DFT results

formula; system; theory; remark; result
In-Ga-Zn oxide (amorphous, 2:1:2 metal atomic ratio); "O atom (bonded to 1 In, 1 Ga and 2 Zn; 2.82 Å from the defect) at an O vacancy (charge +2; the missing O was bonded to 2 In and 1 Zn; nearest metals In at 2.3 Å, In at 2.4 Å, Zn at 2.8 Å, In at 2.8 Å and In at 3.1 Å)"; r²SCAN; "not checked against measurements; a learned potential made the glass; without the cell's charged background, about 0.2 eV higher per unit of positive charge; with the core hole its sign may differ"; "initial-state oxygen 1s core-electron binding energy minus its mean value in the film without defects 0.53 eV; initial-state ΔBE(O 1s) vs. the same atom without the defect 0.17 eV"
amorphous InGaZnO4; "O atom (bonded to 2 In, 1 Ga and 1 Zn; 3.68 Å from the defect) at interstitial H (charge -1; as H on metal; nearest metals Zn at 1.7 Å, Zn at 1.7 Å, Zn at 2.6 Å, Zn at 2.8 Å and Zn at 3.3 Å)"; r²SCAN; "not checked against measurements; a learned potential made the glass; usually not the lowest form at this charge; includes a lasting rearrangement of the glass; without the cell's charged background, about 0.2 eV higher per unit of positive charge; with the core hole its sign may differ"; "initial-state oxygen 1s core-electron binding energy minus its mean value in the film without defects 0.39 eV; initial-state ΔBE(O 1s) vs. the same atom without the defect 0.08 eV"
amorphous In-Ga-O with In:Ga = 1:1; O atom (neighbours Ga at 1.95 Å (which has 5 O), In at 2.08 Å (5 O), In at 2.27 Å (6 O), In at 2.39 Å (6 O)), quenched, defect-free, sample ID 2; r²SCAN; "not checked against measurements; a learned potential made the glass"; initial-state oxygen 1s core-electron binding energy minus its mean value in the film without defects 0.58 eV
In-Ga-Zn oxide (amorphous, 1:3:6 metal atomic ratio); "O atom (bonded to 1 In, 1 Ga and 1 Zn; 2.66 Å from the defect) at interstitial H (charge +1; as a hydroxyl; nearest metals Ga at 2.4 Å, In at 2.6 Å, In at 2.6 Å, Zn at 2.7 Å and Zn at 2.9 Å)"; r²SCAN; "not checked against measurements; a learned potential made the glass; without the cell's charged background, about 0.2 eV higher per unit of positive charge; with the core hole its sign may differ"; "initial-state oxygen 1s core-electron binding energy minus its mean value in the film without defects -0.40 eV; initial-state ΔBE(O 1s) vs. the same atom without the defect 0.28 eV"
amorphous In-Ga-Zn oxide (In:Ga:Zn = 3:1:2); "O atom (bonded to 1 Ga and 2 Zn; 3.90 Å from the defect) at interstitial H (charge -1; as a hydroxyl; nearest metals Zn at 2.2 Å, In at 2.4 Å, In at 2.6 Å, In at 2.7 Å and Ga at 3.0 Å)"; r²SCAN; "not checked against measurements; a learned potential made the glass; metals trap two of the electrons, and in HSE06 such forms are almost never as stable as charge +1; without the cell's charged background, about 0.2 eV higher per unit of positive charge; with the core hole its sign may differ"; "initial-state oxygen 1s core-electron binding energy minus its mean value in the film without defects 0.06 eV; initial-state ΔBE(O 1s) vs. the same atom without the defect 0.09 eV"
In-Ga-Zn oxide (amorphous, 5:1:3 metal atomic ratio); "O atom (bonded to 3 In; 2.97 Å from the defect) at an O vacancy (charge +2; the missing O was bonded to 3 In and 1 Zn; nearest metals In at 2.3 Å, In at 2.3 Å, Zn at 2.6 Å, In at 2.6 Å and In at 3.7 Å)"; r²SCAN; "not checked against measurements; a learned potential made the glass; without the cell's charged background, about 0.2 eV higher per unit of positive charge; with the core hole its sign may differ"; "initial-state oxygen 1s core-electron binding energy minus its mean value in the film without defects -0.42 eV; initial-state ΔBE(O 1s) vs. the same atom without the defect 0.47 eV"
amorphous Ga-Zn-O with Ga:Zn = 1:5; "O atom (bonded to 4 Zn; 3.45 Å from the defect) at an O vacancy (charge +2; the missing O was bonded to 4 Zn; nearest metals Zn at 2.3 Å, Zn at 2.7 Å, Zn at 2.8 Å, Zn at 3.4 Å and Zn at 3.7 Å)"; r²SCAN; "not checked against measurements; a learned potential made the glass; without the cell's charged background, about 0.2 eV higher per unit of positive charge; with the core hole its sign may differ"; "initial-state oxygen 1s core-electron binding energy minus its mean value in the film without defects -0.11 eV; initial-state ΔBE(O 1s) vs. the same atom without the defect 0.24 eV"
amorphous In-Zn-O with In:Zn = 1:1; "O atom (bonded to 2 In and 2 Zn; 4.00 Å from the defect) at interstitial H (charge -1; as H on metal; nearest metals Zn at 1.6 Å, In at 2.1 Å, In at 2.3 Å, Zn at 2.6 Å and Zn at 3.1 Å)"; r²SCAN; "not checked against measurements; a learned potential made the glass; usually not the lowest form at this charge; includes a lasting rearrangement of the glass; without the cell's charged background, about 0.2 eV higher per unit of positive charge; with the core hole its sign may differ"; "initial-state oxygen 1s core-electron binding energy minus its mean value in the film without defects 0.14 eV; initial-state ΔBE(O 1s) vs. the same atom without the defect -0.02 eV"
amorphous In-Ga-Zn oxide (In:Ga:Zn = 1:3:2); "O atom (bonded to 2 In and 1 Zn; to 2 In and 2 Zn without the defect; 3.47 Å from the defect) at interstitial H (charge -1; as a hydroxyl; nearest metals Ga at 2.4 Å, Zn at 2.5 Å, Zn at 2.5 Å, Zn at 2.7 Å and Ga at 2.7 Å)"; r²SCAN; "not checked against measurements; a learned potential made the glass; metals trap two of the electrons, and in HSE06 such forms are almost never as stable as charge +1; includes a lasting rearrangement of the glass; without the cell's charged background, about 0.2 eV higher per unit of positive charge; with the core hole its sign may differ"; "initial-state oxygen 1s core-electron binding energy minus its mean value in the film without defects -0.56 eV; initial-state ΔBE(O 1s) vs. the same atom without the defect -0.72 eV"
amorphous In-Zn oxide (In:Zn = 2:1); "O atom (bonded to 3 In and 1 Zn; 3.34 Å from the defect) at interstitial H (charge +1; as a hydroxyl; nearest metals Zn at 2.4 Å, In at 2.7 Å, In at 2.7 Å, Zn at 2.8 Å and In at 2.9 Å)"; r²SCAN; "not checked against measurements; a learned potential made the glass; includes a lasting rearrangement of the glass; without the cell's charged background, about 0.2 eV higher per unit of positive charge; with the core hole its sign may differ"; "initial-state oxygen 1s core-electron binding energy minus its mean value in the film without defects -0.32 eV; initial-state ΔBE(O 1s) vs. the same atom without the defect -0.12 eV"
amorphous In-Ga-O with In:Ga = 1:2; "O atom (bonded to 2 In and 1 Ga; 3.78 Å from the defect) at an O vacancy holding one H (charge +1; as H on metal; the missing O was bonded to 2 In and 1 Ga; nearest metals Ga at 1.9 Å, In at 2.2 Å, In at 2.4 Å, Ga at 3.0 Å and Ga at 3.4 Å)"; r²SCAN; "not checked against measurements; a learned potential made the glass; without the cell's charged background, about 0.2 eV higher per unit of positive charge; with the core hole its sign may differ"; "initial-state oxygen 1s core-electron binding energy minus its mean value in the film without defects -0.43 eV; initial-state ΔBE(O 1s) vs. the same atom without the defect -0.05 eV"
amorphous In-Ga-Zn oxide (In:Ga:Zn = 10:1:1); "O atom (bonded to 3 In; 3.11 Å from the defect) at an O vacancy holding two H (charge +2; as one H on metal and a hydroxyl; the missing O was bonded to 3 In and 1 Zn; nearest metals In at 1.9 Å, In at 2.3 Å, Zn at 2.6 Å, In at 2.8 Å and In at 3.4 Å)"; r²SCAN; "not checked against measurements; a learned potential made the glass; without the cell's charged background, about 0.2 eV higher per unit of positive charge; with the core hole its sign may differ"; "initial-state oxygen 1s core-electron binding energy minus its mean value in the film without defects -0.25 eV; initial-state ΔBE(O 1s) vs. the same atom without the defect -0.17 eV"
amorphous Ga-Zn-O with Ga:Zn = 1:2; "O atom (bonded to 2 Ga and 1 Zn; 2.84 Å from the defect) at interstitial H (charge -1; as a hydroxyl; nearest metals Ga at 2.3 Å, Ga at 2.5 Å, Ga at 2.6 Å, Zn at 3.1 Å and Zn at 3.1 Å)"; r²SCAN; "not checked against measurements; a learned potential made the glass; metals trap two of the electrons, and in HSE06 such forms are almost never as stable as charge +1; without the cell's charged background, about 0.2 eV higher per unit of positive charge; with the core hole its sign may differ"; "initial-state oxygen 1s core-electron binding energy minus its mean value in the film without defects 0.21 eV; initial-state ΔBE(O 1s) vs. the same atom without the defect -0.32 eV"
In-Ga-Zn oxide (amorphous, 1:1:2 metal atomic ratio); "O atom (bonded to 1 In, 1 Ga and 2 Zn; 3.79 Å from the defect) at an O vacancy holding one H (charge -1; as H on metal; the missing O was bonded to 2 In and 2 Zn; nearest metals Zn at 1.6 Å, In at 1.9 Å, Zn at 2.3 Å, In at 2.8 Å and Zn at 3.5 Å)"; r²SCAN; "not checked against measurements; a learned potential made the glass; metals trap two of the electrons, and in HSE06 such forms are almost never as stable as charge +1; without the cell's charged background, about 0.2 eV higher per unit of positive charge; with the core hole its sign may differ"; "initial-state oxygen 1s core-electron binding energy minus its mean value in the film without defects -0.31 eV; initial-state ΔBE(O 1s) vs. the same atom without the defect -0.48 eV"
amorphous Ga-Zn oxide (Ga:Zn = 2:1); "O atom (bonded to 2 Ga and 1 Zn; 3.65 Å from the defect) at interstitial H (charge -1; as a hydroxyl; nearest metals Zn at 2.6 Å, Zn at 2.6 Å, Zn at 2.6 Å, Zn at 2.7 Å and Zn at 2.7 Å)"; r²SCAN; "not checked against measurements; a learned potential made the glass; metals trap two of the electrons, and in HSE06 such forms are almost never as stable as charge +1; includes a lasting rearrangement of the glass; without the cell's charged background, about 0.2 eV higher per unit of positive charge; with the core hole its sign may differ"; "initial-state oxygen 1s core-electron binding energy minus its mean value in the film without defects 0.28 eV; initial-state ΔBE(O 1s) vs. the same atom without the defect 0.09 eV"
In-Ga-Zn oxide (amorphous, 4:2:3 metal atomic ratio); "O atom (bonded to 2 In and 1 Ga; 2.67 Å from the defect) at interstitial H (charge -1; as H on metal; nearest metals Ga at 1.6 Å, Zn at 2.0 Å, In at 2.7 Å, Zn at 3.0 Å and Zn at 3.3 Å)"; r²SCAN; "not checked against measurements; a learned potential made the glass; usually not the lowest form at this charge; without the cell's charged background, about 0.2 eV higher per unit of positive charge; with the core hole its sign may differ"; "initial-state oxygen 1s core-electron binding energy minus its mean value in the film without defects -0.49 eV; initial-state ΔBE(O 1s) vs. the same atom without the defect -0.14 eV"
In-Ga-Zn oxide (amorphous, 2:1:1 metal atomic ratio); "O atom (bonded to 2 Ga and 1 Zn; 3.44 Å from the defect) at interstitial H (charge +1; as a hydroxyl; nearest metals Zn at 2.3 Å, Zn at 2.3 Å, In at 2.6 Å, Ga at 2.8 Å and In at 3.0 Å)"; r²SCAN; "not checked against measurements; a learned potential made the glass; without the cell's charged background, about 0.2 eV higher per unit of positive charge; with the core hole its sign may differ"; "initial-state oxygen 1s core-electron binding energy minus its mean value in the film without defects 0.08 eV; initial-state ΔBE(O 1s) vs. the same atom without the defect 0.04 eV"
In-Ga-Zn oxide (amorphous, 1:4:1 metal atomic ratio); "O atom (bonded to 4 Ga; 2.81 Å from the defect) at an O vacancy holding two H (charge 0; as two H on metals; the missing O was bonded to 3 Ga; nearest metals Ga at 1.8 Å, Ga at 2.0 Å, Ga at 2.4 Å, Ga at 2.8 Å and Zn at 3.2 Å)"; r²SCAN; "not checked against measurements; a learned potential made the glass; with the core hole its sign may differ"; "initial-state oxygen 1s core-electron binding energy minus its mean value in the film without defects 0.41 eV; initial-state ΔBE(O 1s) vs. the same atom without the defect 0.01 eV"
In-Ga-Zn oxide (amorphous, 1:1:4 metal atomic ratio); "O atom (bonded to 1 In, 1 Ga and 2 Zn; 2.87 Å from the defect) at interstitial H (charge +1; as a hydroxyl; nearest metals Ga at 2.5 Å, Zn at 2.5 Å, Zn at 2.6 Å, Zn at 2.7 Å and In at 2.8 Å)"; r²SCAN; "not checked against measurements; a learned potential made the glass; without the cell's charged background, about 0.2 eV higher per unit of positive charge; with the core hole its sign may differ"; "initial-state oxygen 1s core-electron binding energy minus its mean value in the film without defects 0.06 eV; initial-state ΔBE(O 1s) vs. the same atom without the defect 0.02 eV"
amorphous Ga2O3; "O atom (bonded to 3 Ga; 3.87 Å from the defect) at interstitial H (charge +1; as a hydroxyl; nearest metals Ga at 2.5 Å, Ga at 2.6 Å, Ga at 2.6 Å, Ga at 3.2 Å and Ga at 3.3 Å)"; r²SCAN; "not checked against measurements; a learned potential made the glass; without the cell's charged background, about 0.2 eV higher per unit of positive charge; with the core hole its sign may differ"; "initial-state oxygen 1s core-electron binding energy minus its mean value in the film without defects 0.52 eV; initial-state ΔBE(O 1s) vs. the same atom without the defect 0.19 eV"
amorphous In-Ga oxide (In:Ga = 3:1); "O atom (bonded to 2 In and 1 Ga; 3.01 Å from the defect) at an O vacancy (charge +2; the missing O was bonded to 3 In and 1 Ga; nearest metals In at 2.4 Å, In at 2.4 Å, In at 2.7 Å, Ga at 3.0 Å and Ga at 3.5 Å)"; r²SCAN; "not checked against measurements; a learned potential made the glass; includes a lasting rearrangement of the glass; without the cell's charged background, about 0.2 eV higher per unit of positive charge; with the core hole its sign may differ"; "initial-state oxygen 1s core-electron binding energy minus its mean value in the film without defects -0.14 eV; initial-state ΔBE(O 1s) vs. the same atom without the defect -0.18 eV"
In-Ga-Zn oxide (amorphous, 2:2:1 metal atomic ratio); "O atom (bonded to 2 In and 1 Zn; 2.87 Å from the defect) at interstitial H (charge -1; as H on metal; nearest metals Ga at 1.6 Å, In at 2.7 Å, Zn at 2.8 Å, In at 3.1 Å and Ga at 3.5 Å)"; r²SCAN; "not checked against measurements; a learned potential made the glass; usually not the lowest form at this charge; includes a lasting rearrangement of the glass; without the cell's charged background, about 0.2 eV higher per unit of positive charge; with the core hole its sign may differ"; "initial-state oxygen 1s core-electron binding energy minus its mean value in the film without defects -0.48 eV; initial-state ΔBE(O 1s) vs. the same atom without the defect 0.04 eV"
In-Ga-Zn oxide (amorphous, 4:1:1 metal atomic ratio); "O atom (bonded to 3 In and 1 Zn; 2.64 Å from the defect) at interstitial H (charge -1; as H on metal; nearest metals Zn at 1.7 Å, In at 2.3 Å, In at 2.4 Å, In at 2.5 Å and In at 3.0 Å)"; r²SCAN; "not checked against measurements; a learned potential made the glass; usually not the lowest form at this charge; includes a lasting rearrangement of the glass; without the cell's charged background, about 0.2 eV higher per unit of positive charge; with the core hole its sign may differ"; "initial-state oxygen 1s core-electron binding energy minus its mean value in the film without defects 0.35 eV; initial-state ΔBE(O 1s) vs. the same atom without the defect 0.22 eV"
amorphous Ga-Zn-O with Ga:Zn = 1:1; "O atom (bonded to 2 Ga and 1 Zn; 3.03 Å from the defect) at an O vacancy holding one H (charge -1; as H on metal; the missing O was bonded to 3 Ga; nearest metals Ga at 1.8 Å, Ga at 1.9 Å, Ga at 2.3 Å, Zn at 3.1 Å and Zn at 3.2 Å)"; r²SCAN; "not checked against measurements; a learned potential made the glass; metals trap two of the electrons, and in HSE06 such forms are almost never as stable as charge +1; without the cell's charged background, about 0.2 eV higher per unit of positive charge; with the core hole its sign may differ"; "initial-state oxygen 1s core-electron binding energy minus its mean value in the film without defects 0.11 eV; initial-state ΔBE(O 1s) vs. the same atom without the defect -0.20 eV"
In-Ga-Zn oxide (amorphous, 5:1:6 metal atomic ratio); "O atom (bonded to 1 In and 3 Zn; 3.27 Å from the defect) at interstitial H (charge +1; as a hydroxyl; nearest metals Zn at 2.4 Å, Zn at 2.4 Å, In at 2.5 Å, Zn at 2.8 Å and In at 2.9 Å)"; r²SCAN; "not checked against measurements; a learned potential made the glass; without the cell's charged background, about 0.2 eV higher per unit of positive charge; with the core hole its sign may differ"; "initial-state oxygen 1s core-electron binding energy minus its mean value in the film without defects 0.36 eV; initial-state ΔBE(O 1s) vs. the same atom without the defect 0.07 eV"
amorphous In-Zn-O with In:Zn = 5:1; "O atom (bonded to 3 In; to 3 In and 1 Zn without the defect; 3.63 Å from the defect) at an O vacancy holding one H (charge +1; as H on metal; the missing O was bonded to 4 In; nearest metals In at 2.0 Å, In at 2.2 Å, In at 2.8 Å, In at 3.0 Å and In at 3.6 Å)"; r²SCAN; "not checked against measurements; a learned potential made the glass; without the cell's charged background, about 0.2 eV higher per unit of positive charge; with the core hole its sign may differ"; "initial-state oxygen 1s core-electron binding energy minus its mean value in the film without defects 0.35 eV; initial-state ΔBE(O 1s) vs. the same atom without the defect -0.20 eV"
amorphous In-Ga-O with In:Ga = 2:1; "O atom (of a hydroxyl; neighbours Ga at 1.98 Å (which has 5 O), Ga at 2.10 Å (5 O), In at 2.14 Å (6 O); H at 1.005 Å; 1.01 Å from the defect) at interstitial H (charge +1; as a hydroxyl; nearest metals Ga at 2.5 Å, Ga at 2.6 Å, In at 2.7 Å, In at 2.8 Å and In at 2.9 Å)"; r²SCAN; "not checked against measurements; a learned potential made the glass; without the cell's charged background, about 0.2 eV higher per unit of positive charge; with the core hole its sign may differ"; "initial-state oxygen 1s core-electron binding energy minus its mean value in the film without defects 0.93 eV; initial-state ΔBE(O 1s) vs. the same atom without the defect 1.14 eV"